First-principles data

We ran DFT-r2SCAN on monoclinic CaMg₅S₆ (calcium magnesium sulfide) [C2/m] and found that its mean net atomic charge of Ca from Bader analysis is 1.49 e, its mean net atomic charge of Mg from Bader analysis is 1.71 e and its mean net atomic charge of S from Bader analysis is -1.67 e.

We ran DFT-r2SCAN on orthorhombic Sr₂VN₃ (strontium vanadium nitride) [Cmcm] and found that its minimum V–N interatomic distance is 1.78 Å and its minimum Sr–N interatomic distance is 2.51 Å.

We ran r2SCAN+rVV10 on C10H24AlNO [P-1] and found that its effective mass of holes at 24° to the bc-plane normal is 1.7 mₑ, its hole mass along an axis tilted 21° from [11̄1] is 3.0 mₑ and its hole mass along an axis tilted 15° from [111] is 17 mₑ.

We ran DFT-r2SCAN on rhombohedral KCa₃RhO₆ (potassium calcium rhodium oxide) [R3̄c] and found that its maximum sphere-projected spin moment is 0.90 μB, its mean spin-splitting energy over the uppermost 1 eV of the occupied bands is 0.011 eV, its average spin splitting in the lowest 1 eV of unoccupied states is 0.002 eV and its E(best non-AM order) − E(best AM order) is 4.7 meV per magnetic atom.

When monoclinic Rb₃UCl₇ (rubidium uranium chloride) [Cm] is calculated with r2SCAN+U, the U-site μ_spin magnitude (incl. SOC) is 1.77 μB and the total ms (with SOC) is 1.89 μB per formula unit.

We ran DFT-r2SCAN on hcp Sc [P63/mmc] and found that its Im ε_inter at ħω = 3 eV is 8.9 and its Im ε_inter at ħω = 5 eV is 2.4.

We ran DFT-r2SCAN on trigonal EuB₁₂H₁₂ [P31c] and found that its μ0M is 0.34 T.

When HfZrIr2 [Cmcm] is calculated with DFT-r2SCAN, the bulk elastic modulus is 208 GPa.

When tetragonal NiAlCrO₄ (nickel aluminum chromium oxide) [P4₁] is calculated with r2SCAN+U, the net spin moment is 0.1 μB/atom.

When tetragonal Ca₅Sn₂Bi intermetallic [I4/mcm] is calculated with DFT-r2SCAN, the shear modulus of elasticity is 27.4 GPa, the Young's modulus is 65.5 GPa, the Poisson ratio is 0.20, the density is 4.22 g/cm^3, the modulus of hydrostatic compression is 35.1 GPa and the AU is 0.27.

We ran r2SCAN+rVV10 on cubic Fr₂TlBiI₆ (francium thallium bismuth iodide) [Fm3̄m] and found that its formation energy per atom is -1.0 eV atom⁻¹.

When monoclinic SrCa₂YSe₄ (strontium calcium yttrium selenide) [P2/m] is calculated with r2SCAN+rVV10, the Im ε_inter at ħω = 0.5 eV is 0.12, the Im ε_inter at ħω = 0.75 eV is 0.06, the Im ε_inter at ħω = 1 eV is 1.7, the Im ε_inter at ħω = 1.25 eV is 1.1, the Im ε_inter at ħω = 1.5 eV is 0.67 and the Im ε_inter at ħω = 2 eV is 0.64.

We ran DFT-r2SCAN on tetragonal Y₂Cu₄P₅ (yttrium copper phosphide) [I4/mmm] and found that its minimum Cu–P interatomic distance is 2.33 Å, its P–P nearest-neighbor distance is 2.66 Å and its minimum Y–P interatomic distance is 2.90 Å.

When monoclinic W₂Ni₆Ru intermetallic [C2/m] is calculated with DFT-r2SCAN, the Ni–Ni nearest-neighbor distance is 2.50 Å, the minimum W–Ni interatomic distance is 2.51 Å and the minimum W–Ru interatomic distance is 2.55 Å.

We ran DFT-r2SCAN on Ba6SrMg5 [Immm] and found that its 11 component of the elastic stiffness tensor in Voigt notation is 31.8 GPa, its 12 component of the elastic stiffness tensor in Voigt notation is 11.6 GPa, its 13 component of the elastic stiffness tensor in Voigt notation is 2.2 GPa, its 22 component of the elastic stiffness tensor in Voigt notation is 18.5 GPa, its 23 component of the elastic stiffness tensor in Voigt notation is 13.3 GPa and its 33 component of the elastic stiffness tensor in Voigt notation is 28.8 GPa.

We ran DFT-r2SCAN on rhombohedral Na₄CeNp₃N₈ (sodium cerium neptunium nitride) [R3̄m] and found that its N(EF) including spin-orbit coupling is 0.27 per eV per atom.